Calculations on the reaction SiCl4 → SiCl3* + Cl* on amorphous SiO2 dried to 1.4 free OH per nm², with strained Si atoms exposed (supercell area of 1.45 nm²) with ωB97M-V//r2SCAN+rVV10 (remark: r2SCAN+rVV10 missed its lab check on barriers; one patch of a glass that a learned potential made; the slab has a lower form) yield an activation barrier (from the adsorbed state) of 1.00 eV and a transition-state energy (relative to the separated reactants) of 0.38 eV.